Simulation summary

| Crystal | Space group | Functional | Remark | Highest Γ-point phonon frequency [1/cm] |
|---|---|---|---|---|
| AlSc2YN4 | Pmmm, No. 47 | DFT (r2SCAN) | without LO-TO splitting | 656 |